Computed values

| Crystal | System | Functional | Remark | (+1/−1) level's depth below the conduction band minimum [eV] | (+1/−1) level relative to the valence band maximum [eV] |
|---|---|---|---|---|---|
| N_O defect in melt-quenched amorphous InGaZnO4 (quench rate: 3 K/ps) | O site, original bond lengths 1.82 Å (Ga), 1.91 Å (Zn), 2.07 Å (In) | DD-PBE0 | a learned potential made the glass; not checked against measurements, and a related check on crystals missed; one site in one model | 1.03 | 2.48 |